First-principles data

* Mn13Si2I24 (P-3), (10-11) surface: r2SCAN+U+rVV10 E_surf 0.19 J m⁻²